formula; space group; theory; formation energy [eV per atom]
Cs5K3I8; R-3m, #166; r2SCAN+rVV10; -1.72